First-principles data

* SnHf<sub>2</sub>GeO<sub>8</sub> (I-4m2): DFT (PBEsol) (remark: doubtful) orientationally averaged effective hole mass (harmonic average) 1.637 m0
* 2H-ZnSe, -1% biaxial strain in the (11-20) plane: PET-OMat-S (machine-learned potential) orientation-averaged phonon thermal conductivity at 300 K 14.54 W/(m·K), in-plane (⊥ c) lattice thermal conductivity at 300 K 14.23 W/(m·K), lattice thermal conductivity in the c direction at 300 K 15.14 W/(m·K), average κ<sub>L</sub> at 300 K (isotopically pure) 15.21 W/(m·K); vs expt.: unstrained ZnSe (F-43m): thermal conductivity 0.19 W/(cm K), or 19 W/(m K) (298 K), thermal conductivity 0.19 W/(cm K) (300 K, lattice part)
* double perovskite AlLiNa<sub>2</sub>H<sub>6</sub>: r2SCAN+D3(BJ)-ATM total (electronic + ionic) dielectric constant 11.0
* LaInSe2 (R-3m): DFT (PBEsol) cell volume per atom 30.3 Å³ per atom
* BiSbTi4O11 (Cm): DFT (PBEsol) cell volume per atom 12.0 Å³ per atom
* B6NP5 (P3m1): optB88-vdW calculated E<sub>g</sub> (direct) 1.080 eV
* ZrTe2 (R-3m), +0.5% biaxial strain in the (0001) plane: BEEF-vdW lowest optical-branch frequency at the BZ center (negative for an imaginary mode) 93.03 cm^-1
* ZrTeHBr (R3m): r2SCAN+D3(BJ) lowest optical-branch frequency at the BZ center (negative for an imaginary mode) 107.5 cm^-1
* InAl4Sb5 (Cm): hybrid DFT (HSE06) lowest optical-branch frequency at the BZ center (negative for an imaginary mode) 47.59 cm^-1
* Hg<sub>2</sub>BeS<sub>3</sub> (Imm2): HISS calculated band gap E<sub>g</sub> 1.91 eV
* ZrRh2Zn (Fm-3m): rMS-RPBEl DOS near E<sub>F</sub> (about ±0.2 eV) 0.194 states/eV per atom, average band velocity magnitude at E<sub>F</sub> 4.820 10⁵ m/s
* Zn<sub>5</sub>HgCdTe<sub>7</sub> (R3m): DFT (r2SCAN) calculated band gap E<sub>g</sub> 0.90 eV
* Sn<sub>2</sub>ZrHf<sub>3</sub> (P-4m2), -1.5% biaxial strain in the (001) plane: hybrid DFT (HSE06) lowest optical-branch frequency at the BZ center (negative for an imaginary mode) 66.85 cm^-1
* Bi<sub>4</sub>Sr<sub>3</sub>BaCs<sub>4</sub> (I-42m): r2SCANh calculated E<sub>g</sub> (direct) 1.508 eV
* Sr3La3P3TeSe2 (Cm): MS2 (remark: doubtful: it includes the strain energy of another functional's geometry) excess enthalpy over a mechanical mixture of R3m SrLaPSe and R3m SrLaPTe 8.642 meV per atom
* PdRh2Pt (I-4m2): SevenNet-l3i5 (machine-learned potential) cell volume per atom 14.9 Å³ per atom